Simulation summary

r2SCAN predicts that Sr₅Zn₃ in P4/mmm (remark: metallic, and in good metals electrons carry most of the heat) has an electronic thermal conductivity κe at 300 K estimated using the Wiedemann-Franz law of 27 W m-1 K-1, a ratio of bulk to shear moduli (K/G) of 1.53, a longitudinal wave velocity of 3.25 km s⁻¹, a speed of sound (transverse waves) of 1.92 km s⁻¹, an average sound velocity of 2.13 km s⁻¹, a Debye temperature TD of 193 K and a theoretical minimum κL of 0.37 W m-1 K-1.

r2SCAN gives Sc₂Mg₂Ag in I4/mmm (remark: metallic, and in good metals electrons carry most of the heat) an electronic thermal conductivity κe at 300 K estimated using the Wiedemann-Franz law of 24 W m-1 K-1, a ratio of bulk to shear moduli (K/G) of 1.81, a longitudinal wave velocity of 5.15 km s⁻¹, a speed of sound (transverse waves) of 2.91 km s⁻¹, an average sound velocity of 3.23 km s⁻¹, a Debye temperature TD of 344 K and a theoretical minimum κL of 0.78 W m-1 K-1.